Computed values

HSE06 hybrid DFT gives tetragonal Al4 Nb1 Ru5 (P4/mmm) a compression modulus of 231 GPa. PET-OMat-S (machine-learned potential) predicts that tetragonal As1 In4 Sb3 (I-42m) has a compression modulus of 38 GPa. PET-OMat-S (machine-learned potential) predicts that PbMoF6 (Fm-3m) has a compression modulus of 48 GPa. PET-OMAD-S (machine-learned potential) predicts that monoclinic Bi1 S2 Sn1 Y4 (P2/m) has a compression modulus of 75 GPa.